Computed values

Mg$_2$NiAg (#123) by DFT-r2SCAN => Bader volume averaged over Mg sites 5.8 Å³, Bader volume averaged over Ni sites 25.0 Å³, Bader volume averaged over Ag sites 26.9 Å³
VCrNi6 (Amm2) by DFT-r2SCAN => Bader volume averaged over V sites 9.4 Å³, Bader volume averaged over Cr sites 10.1 Å³, Bader volume averaged over Ni sites 11.5 Å³